{"compound": "ScZrCo", "space_group": "Cmc21", "method": "r2SCAN meta-GGA", "quadrupole coupling size (Zr) [MHz]": 33.1, "highest NQR line (Zr) [MHz]": 9.69, "field gradient Vzz (Co) [×10²¹ V/m²]": -3.20, "field gradient's asymmetry (Co)": 0.76, "quadrupole coupling size (Co) [MHz]": 32.5, "highest NQR line (Co) [MHz]": 6.53}
{"compound": "AlAu14Cr", "space_group": "No. 38", "method": "r2SCAN meta-GGA", "quadrupole coupling size (Al) [MHz]": 6.36, "highest NQR line (Al) [MHz]": 1.81}
{"compound": "B4Mo2NbTa", "space_group": "No. 38", "method": "r2SCAN meta-GGA", "quadrupole coupling size (Nb) [MHz]": 6.30, "highest NQR line (Nb) [MHz]": 1.05, "field gradient Vzz (Mo) [×10²¹ V/m²]": -2.78, "field gradient's asymmetry (Mo)": 0.99, "quadrupole coupling size (Mo) [MHz]": 1.48, "highest NQR line (Mo) [MHz]": 0.393}
{"compound": "GaInSr3", "space_group": "No. 12", "method": "r2SCAN meta-GGA", "quadrupole coupling size (Ga) [MHz]": 7.16, "highest NQR line (Ga) [MHz]": 3.69}